Calculated properties

With r²SCAN, we obtain for BiZn2VO6 (space group P-1) a ρ of 6.21 g/cm^3, a decomposition energy (negative if stable) of 4 meV per atom and a cohesive energy (E_coh) of 4.59 eV/atom. Calculations on ZnNiAl4O8 (space group F-43m) with r²SCAN yield a formation energy from the elements of -2.78 eV/atom. Calculations on the (110) surface of ZnIn2SnP4 (space group I-42m) with r²SCAN+rVV10 yield an electron affinity at the semilocal level of 4.28 eV and an ionization potential (semilocal DFT) of 5.38 eV. With r²SCAN, we obtain for the (114) surface of CuGa3As2Te2 (space group P-4m2) (remark: on (114), next to Ga and Te) a kinetic barrier to dissociative adsorption of H2 gas with the r2SCAN meta-GGA of 0.864 eV, a r2SCAN saddle-point energy for H2 dissociation of 0.86 eV and a r2SCAN energy of H2 fragments coadsorbed on neighboring sites of 0.42 eV. With r²SCAN, we obtain for SmCuO2 (space group R-3m) an ε_STH − ε_VBM of 0.88 eV and a hole self-trapping energy of 0.33 eV. Calculations on Zn5SeS4 (space group I-4m2) with DD-RSH-CAM with spin-orbit coupling yield a theoretical energy gap of 3.68 eV. With r²SCAN+rVV10, we obtain for MgRh6SiP3 (space group P-6m2) a formation energy from the elements of -0.85 eV/atom. Calculations on NaBaYSe3 (space group Cmcm) with HSE yield a theoretical E_g (direct) of 2.58 eV, a theoretical fundamental gap including spin–orbit effects of 2.25 eV, a ρ of 4.76 g/cm^3 and a decomposition energy (negative if stable) of 155 meV per atom. Calculations on hcp Ru with r²SCAN yield a net spin moment of 0.00 Bohr magnetons per atom. Calculations on Na3MoO4 (space group Pmn21) with r²SCAN+U yield a formation energy from the elements of -1.96 eV/atom. Calculations on Gd2HgO4 (space group C2/m) with r²SCAN yield a cell volume per atom of 15.5 Å^3/atom. Calculations on a (1 0 1) slab of TiReB (space group Cmcm) with r²SCAN yield a work function φ of 4.68 eV. Calculations on Hf(CN2)2 (space group Pbcn) with DD-r²SCANH with spin-orbit coupling yield a theoretical energy gap of 4.81 eV. With r²SCAN, we obtain for a dilute Os solute in Ti3B4 (space group Immm) a solution energy of Os of -0.13 eV, a heat of solution of osmium at its solubility limit of 1.22 eV and an Os impurity relaxation volume Ω_rel of -4.6 Å^3. With r²SCAN+rVV10, we obtain for Y3InTe2 (space group Immm) a net spin moment of 0.00 Bohr magnetons per atom. Calculations on Li2Tl2GeTe4 (space group Fmm2) with r²SCAN+rVV10 yield a cell volume per atom of 29.0 Å^3/atom.